Calculations on ZrIr3 deposited on c-BN (001) with r2SCAN with HSE06 band edges (remark: this method failed its lab check) yield an electron barrier of 3.79 eV and a hole barrier of 2.00 eV.
Calculations on TaNi2 (110)/hexagonal Si3N4 (0001) with r2SCAN+rVV10 with HSE06 band edges (remark: this method failed a lab check: a barrier's change between two metals on one substrate) yield an electron barrier of 4.16 eV and a hole barrier of 1.63 eV.
Calculations on YIn3 on diamond(001) with r2SCAN with HSE06 band edges (remark: this method failed its lab check) yield an electron barrier of 4.17 eV and a hole barrier of 1.12 eV.
With r2SCAN+rVV10 with HSE06 band edges, we obtain for I4/mmm TiGa3(001) on P-3m1 Sm2O2S(01-11) (remark: this method failed a lab check: a barrier's change between two metals on one substrate; 4f levels left out) an electron barrier of 0.91 eV and a hole barrier of 3.02 eV.